Computed values

## adsorbed SiBr2N(CH3)2 on Si-terminated TaSi2(10-12)
rev-vdW-DF2 results
nearest-neighbour N_ads–Si_surf distance: 1.94 Å
nearest-neighbour Si_ads–Ta_surf distance: 2.61 Å
shortest silicon-silicon bond from adsorbate to surface: 2.67 Å
r(C–N) within the adsorbate: 1.49 Å
r(N–Si) within the adsorbate: 1.95 Å
largest Si-Br bond length inside the adsorbate: 2.29 Å

## ZrCp(NMe2)3 adsorbed on bare CoSi2(111), ending in a Si-Co-Si trilayer, undissociated, 0.91 molecules/nm²
r²SCAN+rVV10 results
shortest interfacial N-Si bond, adsorbate N to substrate Si: 1.87 Å
largest change in Zr-N bond length on adsorption: 0.321 Å
largest change in Zr-C bond length on adsorption: 0.198 Å
largest change in C-N bond length on adsorption: 0.043 Å

## SiFN(CH3)2 adsorbate on the silicon-terminated (111) face of TiSi2 in the C54 structure
rev-vdW-DF2 results
nearest-neighbour N_ads–Si_surf distance: 2.06 Å
nearest-neighbour Si_ads–Ti_surf distance: 2.41 Å
shortest silicon-silicon bond from adsorbate to surface: 2.51 Å
largest C-N bond length inside the adsorbate: 1.49 Å
r(N–Si) within the adsorbate: 1.85 Å
r(Si–F) within the adsorbate: 1.63 Å

## SiN(CH3)2 adsorbed on Ni/Si-terminated NiSi(111)
rev-vdW-DF2 results
nearest-neighbour N_ads–Si_surf distance: 1.99 Å
shortest silicon-silicon bond from adsorbate to surface: 2.30 Å
nearest-neighbour Si_ads–Ni_surf distance: 2.35 Å
r(C–N) within the adsorbate: 1.49 Å
r(N–Si) within the adsorbate: 1.91 Å